Calculated properties

With HSE06, we obtain for the Cl_O defect in HfAs8O18 (C2/c, monoclinic) (8f site at (0.2, 0.44, 0.56)) a transition level above valence band (+1/-1) of 2.45 eV and a transition level below conduction band (+1/-1) of 2.69 eV.
With r²SCAN+U, we obtain for the BiMnO5P(010) surface (P2_1/c, monoclinic) (outermost layer O, subsurface O) a moment within spheres of topmost atoms (Mn) of 4.13 μB.
Calculations on the Ti3As(100) surface (P4_2/n, tetragonal) (outermost layer Ti, subsurface As and Ti) with r2SCAN yield a moment within spheres of topmost atoms (Ti) of 1.22 μB.
Calculations on the Heusler SnZrCo2(100) surface (outermost layer half a layer of Co, subsurface ZrSn) with r2SCAN yield an outer atoms move out from slab middle (Co) of -0.28 Å.